* bare Mo(110) versus amorphous SiO2 with 4.1 OH per nm², initial uptake of MoCl5 after the inhibitor butyl(dimethylamino)dimethylsilane (100 Pa; a full layer wherever it stays), precursor at 10 Pa: transition-state theory on optB88-vdW//r2SCAN+rVV10 (no better than guessing on published processes) (remark: r2SCAN+rVV10 missed its lab check on sticking probabilities; first steps on ideal surfaces, not a film's selectivity; one patch of a glass that a learned potential made; the slab has a lower form; this approach missed its lab check on selectivity; uptake on Mo(110) is rough; uptake on SiO2 is rough) log10 of the uptake rate on Mo(110) over that on SiO2 (250 °C) 8.8, log10 of the uptake rate on Mo(110) over that on SiO2 (400 °C) 7.8